| Crystal | Space group | Functional | Remark | Electron band mass [m_e] |
|---|---|---|---|---|
| Se₂PtS₆ | No. 12 | rVV10 | - | 0.32 |
| Cs₃Cu₃As₂ | No. 166 | PBEsol+D3 | doubtful | 0.51 |
| Pb₅STe₄ | No. 12 | DFT (r2SCAN) | doubtful | 0.17 |
| InGaAl2O6 | R3m | N12 | - | 0.33 |
| La₂YAlO₆ | No. 148 | DFT (r2SCAN) | doubtful: two programs disagree under PBEsol | 2.97 |
| MgSiAsP | No. 24 | DFT (PBEsol) | - | 0.34 |
| Ga4AlAs2Sb3 | Imm2 | hybrid DFT (HSE06) | - | 0.06 |
| LiTaIrIn | No. 216 | hybrid DFT (HSE06) | - | 0.44 |
| RbK₂TlCl₄ | No. 10 | DFT (r2SCAN) | - | 0.69 |
| Zn2AlNO2 | Cmc21 | DFT (r2SCAN) | - | 0.27 |
| KAlS₂ | No. 119 | rMGGAC | - | 0.44 |
| Cd₃Al₃Sb₃S₂O | No. 8 | HISS | doubtful: the gap is so narrow that the bands may be inverted | 0.16 |
| FrScO₂ | No. 122 | DFT (r2SCAN) | - | 0.33 |
| Al₅As₄Sb | No. 82 | SCAN | doubtful | 0.32 |
| MgP₂ | No. 33 | HLE17 | - | 0.61 |
| Mo₃S₄SeTe | No. 8 | MGGAC | doubtful | 0.84 |
| Na₂SrCdCl₆ | No. 225 | AK13 | - | 0.73 |
| barium metatantalate | No. 12 | r²SCAN+D3(BJ) | - | 1.11 |
| LaYSe₃ | No. 62 | mBEEF | - | 1.81 |
| PbMnF₆ | No. 166 | DFT (r2SCAN) | - | 0.89 |
| MgZrIrGa | F-43m | DFT (LDA) | - | 1.46 |
| Sn₂HfGeAs₄ | No. 8 | r²SCAN+D3(BJ) | - | 0.58 |
| Be₂Zn₂STe₃ | No. 25 | DFT (PBEsol) | - | 0.31 |
| Li₃SbSeS₃ | No. 8 | DFT (r2SCAN) | doubtful | 0.84 |